{"compound": "trigonal Ga4N2PAs", "space_group": "No. 156", "system": "ordered, space group P3m1, 10% unlike pairs", "method": "HSE06", "near-Fermi-level density of states (DOS, window half-width ≈ 0.4 eV) [states/eV per atom]": 0.039}